* ordered BaGa1.5Al0.5 [#69]: r2SCAN meta-GGA mean atoms-in-molecules (AIM) basin volume for Ba 30.2 Å3, mean atoms-in-molecules (AIM) basin volume for Ga 31.4 Å3, mean atoms-in-molecules (AIM) basin volume for Al 22.3 Å3
* NaInW2O8 (sodium indium tungstate) [#13]: r2SCAN meta-GGA mean atoms-in-molecules (AIM) basin volume for Na 8.2 Å3, mean atoms-in-molecules (AIM) basin volume for In 11.5 Å3, mean atoms-in-molecules (AIM) basin volume for W 9.0 Å3, mean atoms-in-molecules (AIM) basin volume for O 13.8 Å3
* La2Au3ZnSi4 [#115]: r2SCAN meta-GGA mean atoms-in-molecules (AIM) basin volume for La 21.5 Å3, mean atoms-in-molecules (AIM) basin volume for Au 23.9 Å3, mean atoms-in-molecules (AIM) basin volume for Zn 15.2 Å3, mean atoms-in-molecules (AIM) basin volume for Si 16.2 Å3
* Ti2Rh2In [#127]: r2SCAN meta-GGA mean atoms-in-molecules (AIM) basin volume for Ti 10.0 Å3, mean atoms-in-molecules (AIM) basin volume for Rh 20.6 Å3, mean atoms-in-molecules (AIM) basin volume for In 20.2 Å3
* La6GaAl [I4/mmm]: r2SCAN meta-GGA mean atoms-in-molecules (AIM) basin volume for La 33.3 Å3, mean atoms-in-molecules (AIM) basin volume for Ga 31.8 Å3, mean atoms-in-molecules (AIM) basin volume for Al 32.4 Å3
* BaCaZnF6 [#74]: r2SCAN meta-GGA mean atoms-in-molecules (AIM) basin volume for Ba 24.9 Å3, mean atoms-in-molecules (AIM) basin volume for Ca 11.7 Å3, mean atoms-in-molecules (AIM) basin volume for Zn 8.5 Å3, mean atoms-in-molecules (AIM) basin volume for F 14.5 Å3
* AgBiS2 (silver bismuth disulfide) [#141]: r2SCAN meta-GGA mean atoms-in-molecules (AIM) basin volume for Ag 19.6 Å3, mean atoms-in-molecules (AIM) basin volume for Bi 21.2 Å3, mean atoms-in-molecules (AIM) basin volume for S 24.5 Å3
* LiCrGe2O6 [#14]: r2SCAN+U mean atoms-in-molecules (AIM) basin volume for Li 3.2 Å3, mean atoms-in-molecules (AIM) basin volume for Cr 7.8 Å3, mean atoms-in-molecules (AIM) basin volume for Ge 7.5 Å3, mean atoms-in-molecules (AIM) basin volume for O 13.7 Å3